Calculated properties

At the HSE06 on r2SCAN geometries level, an O atom (bonded to 1 In and 2 Ga at 1.85 to 2.24 Å) in a-In-Ga-O (cation ratio In:Ga = 1:1) (defect-free quenched configuration #6) (remark: such values missed their lab check; a learned potential made the glass) shows a quadrupole coupling C_Q of ¹⁷O of -4.65 MHz.